{"compound": "Hf4Al3", "space_group": "P6/mmm", "method": "derived from VASP (r2SCAN) and from the RPA on formation and cohesion (on r2SCAN's orbitals)", "RPA–DFT formation energy discrepancy [eV per atom]": 0.068}
{"compound": "ordered Zr1.5Ti0.5Cu", "space_group": "No. 99", "method": "derived from our DFT code (r2SCAN) and from the RPA on formation and cohesion (on r2SCAN's orbitals)", "RPA–DFT formation energy discrepancy [eV per atom]": 0.01}
{"compound": "LaMg2Pd", "space_group": "Cmcm", "method": "derived from our DFT code (r2SCAN) and from the RPA on formation and cohesion (on r2SCAN's orbitals)", "RPA–DFT formation energy discrepancy [eV per atom]": 0.02}
{"compound": "ruthenium tetraboride", "space_group": "No. 59", "method": "derived from VASP (r2SCAN) and from the RPA on formation and cohesion (on r2SCAN's orbitals)", "RPA–DFT formation energy discrepancy [eV per atom]": 0.04}
{"compound": "Sc3GeS2", "space_group": "No. 71", "method": "derived from ABINIT (r2SCAN) and from the RPA on formation and cohesion (on r2SCAN's orbitals)", "RPA–DFT formation energy discrepancy [eV per atom]": 0.077}
{"compound": "AgZnAl", "space_group": "No. 156", "method": "derived from VASP (r2SCAN) and from the RPA on formation and cohesion (on r2SCAN's orbitals)", "RPA–DFT formation energy discrepancy [eV per atom]": 0.018}
{"compound": "Pd3Au7", "space_group": "No. 12", "method": "derived from our DFT code (r2SCAN) and from the RPA on formation and cohesion (on r2SCAN's orbitals)", "RPA–DFT formation energy discrepancy [eV per atom]": 0.006}
{"compound": "CaZn10Al2", "space_group": "Fmmm", "method": "derived from VASP (r2SCAN) and from the RPA on formation and cohesion (on r2SCAN's orbitals)", "RPA–DFT formation energy discrepancy [eV per atom]": 0.04}
{"compound": "corundum (aluminium oxide)", "method": "derived from our DFT code (r2SCAN) and from the RPA on formation and cohesion (on r2SCAN's orbitals)", "RPA–DFT formation energy discrepancy [eV per atom]": 0.102}